aqueous [Mn(C6H5O7)(H2O)3], octahedral, quintet, ligand bound by 1 alcohol O and 2 carboxyl O, protonated at carboxyl O; ligand, in any protonation state: citrate by B3LYP-D4/C-PCM with 12 explicit outer waters => mean bond length from Mn to the ligand's alcohol O 1.873 Å, mean length of the Mn–O bonds to the ligand's carboxyl donors 2.065 Å, average Mn–OH₂ bond length 2.065 Å, number of H-bonds donated by the solute to the outer waters 6, number of H-bonds accepted from outer-shell waters 6